LaRuFeP2 (100) (I-4m2, no. 119), 3.9-Å-thick slab; PBEsol+DMFT; calculated band gap: 0.00 eV
LaNiSb (P63/mmc), Bi substituting for Sb, 1 in 8; rev-vdW-DF2 (remark: doubtful: it includes the strain energy of another functional's geometry); substitution energy: 0.82 eV
BaMgAg2In (I-4m2), (100) surface, 9.0 Å film; DFT (r2SCAN); work function: 3.22 eV
La2Ni3CuAs4 (P-4m2, no. 115), Au-on-Cu substitution, 1 out of 4; r2SCAN+rVV10; density of states within about 0.4 eV of the Fermi level: 0.384 states/eV per atom
BaAuAl2Ge (I4mm); DFT (r2SCAN); density of states within about 0.4 eV of the Fermi level: 0.296 states/eV per atom
LaCoN3 (C2/m), (010) surface, 8.0 Å film; HISS; calculated smallest direct gap: 1.544 eV
scandium(III) sulfide, sheet; hybrid DFT (HSE06); electron affinity: 4.75 eV
Be3Se2S (C2/m, no. 12); PET-OMat-S+D3(BJ) (machine-learned potential); volume: 16.9 Å³/atom